Calculated properties

formula  space group  case  functional  result
Cd₃Al₂Te₆  #146  -  r2SCAN+D4  harmonic average of the effective mass of holes over crystal directions 0.543 mₑ
HfTiCu  #107  +3% [100] uniaxial strain  r2SCAN+SOC  mean density of states in a window of roughly ±0.2 eV centred on EF 0.527 states/eV per atom; average vF 3.296 10⁵ m/s; energy difference ΔE with respect to the unstrained lattice 6.436 meV atom⁻¹; uniaxial normal stress (compression negative) 4.021 GPa